First-principles data

* 2×1-reconstructed Si(001), otherwise H-terminated, reaction H2O(g) → OH* + H* (dissociative adsorption; OH goes to the Si atom and H to the Ge atom) at the two atoms of one dimer (bare Si and bare Ge), 2.36 nm² cell: transition-state theory on rev-vdW-DF2//r²SCAN+rVV10 (remark: r2SCAN+rVV10 missed its lab check on barriers) log10[k(800 °C)/s⁻¹], starting from the adsorbed state 11.3, log10[k(1000 °C)/s⁻¹], starting from the adsorbed state 11.5
* OH-terminated amorphous SiO$_{2}$ (4.1 OH/nm²), reaction O-H* + SiH3(NSi2H6) → O-SiH3* + disilazane (first ligand exchange), 1.45 nm² cell: transition-state theory on r²SCAN+rVV10 (remark: this method missed its lab check on barriers; one patch of a glass that a learned potential made) log10[k(300 °C)/s⁻¹], starting from the adsorbed state 6.6, log10[k(400 °C)/s⁻¹], starting from the adsorbed state 7.3
* otherwise H-covered Si(110), reaction H2O(g) → OH* + H* (dissociative adsorption) at two bonded surface atoms (bare Si and bare Si), 1.25 nm² cell: transition-state theory on HSE06-D3(BJ)//r²SCAN+rVV10 with a CCSD(T) cluster correction (remark: r2SCAN+rVV10 missed its lab check on barriers) log10[k(800 °C)/s⁻¹], starting from the adsorbed state 10.2, log10[k(1000 °C)/s⁻¹], starting from the adsorbed state 10.7